compound & symmetry & system & functional & average tellurium 3d5/2 XPS binding energy (initial-state estimate) [eV] & largest initial-state Te 3d5/2 core-level shift between any two sites [eV] \\
\hline
mitrofanovite Pt$_{3}$Te$_{4}$ & R-3m & element: Te & r2SCAN, initial state alone & 572.74 & 0.01 \\
CsLaZnTe$_{3}$ & Cmcm & element: Te & r2SCAN, initial state alone & 570.50 & 0.45 \\